3C-SiC (space group F-43m), interstitial F, charge +1, no free-carrier scattering, 1e20 defects/cm³ | HSE06 (partly with r2SCAN force constants) + T-matrix and Boltzmann transport (remark: the same calculation in r2SCAN missed its lab check on dopants that give free carriers; the defect's scattering is probably a little low; from a small supercell, whose images affect the defect strongly; rough, as an atom is too loosely held to be harmonic) | average phonon-defect scattering rate at 2 THz due to force-constant changes only 0.039 ns⁻¹ | average phonon-defect scattering rate at 3 THz due to force-constant changes only 0.29 ns⁻¹ | average phonon-defect scattering rate at 4 THz due to force-constant changes only 2.0 ns⁻¹ | average phonon-defect scattering rate at 6 THz due to force-constant changes only 110 ns⁻¹ | average phonon-defect scattering rate at 8 THz due to force-constant changes only 87 ns⁻¹ | average phonon-defect scattering rate at 12 THz due to force-constant changes only 55 ns⁻¹